Simulation summary

Calculations on Pca2₁ Hf₀.₅Zr₀.₅O₂ with 6.25% Ge on the cation sites (single-domain (001) epitaxial film at 0% in-plane biaxial strain, single Hf₁₅Zr₁₅Ge₂O₆₄ SQS, 1 ∥ long axis, 3 ∥ polarization defined relative to the fluorite phase) with LDA (remark: not checked against measurements) yield an elastic constant C44 of 85 GPa, an elastic constant C55 of 80 GPa and an elastic constant C66 of 120 GPa.
Calculations on Mg-doped polar orthorhombic HfO₂ (Pca2₁) with Mg on 3.12% of cation sites and charge-compensating vacancies on 1.56% of O sites (single-domain (111) epitaxial film at -3% in-plane biaxial strain, single Hf₃₁MgO₆₃ SQS, 1 ∥ long axis, 3 ∥ polarization defined relative to the fluorite phase) with r²SCAN (remark: not checked against measurements) yield an elastic constant C44 of 93 GPa, an elastic constant C55 of 95 GPa and an elastic constant C66 of 134 GPa.
Calculations on Gd/Ta co-substituted Pca2₁ Hf₀.₅Zr₀.₅O₂ (Gd on 12.5% of cation sites, Ta on 12.5% of cation sites) (at zero stress, single quasirandom Hf₁₂Zr₁₂Gd₄Ta₄O₆₄ supercell without domain walls, tensor axes: 1 long axis, 3 along P (P = 0 in fluorite)) with r²SCAN+rVV10 (remark: not checked against measurements) yield an elastic constant C44 of 87 GPa, an elastic constant C55 of 83 GPa and an elastic constant C66 of 123 GPa.
With LDA, we obtain for Al,Y-codoped polar orthorhombic (Pca2_1) ZrO₂ with Al on 6.25% and Y on 6.25% of the cation sites and compensating vacancies on 3.12% of the O sites (at zero stress, single quasirandom Zr₂₈Al₂Y₂O₆₂ supercell without domain walls, tensor axes: 1 long axis, 3 along P (P = 0 in fluorite)) (remark: not checked against measurements; a more distorted form of the stress-free polar phase is lower) an elastic constant C44 of 72 GPa, an elastic constant C55 of 59 GPa and an elastic constant C66 of 103 GPa.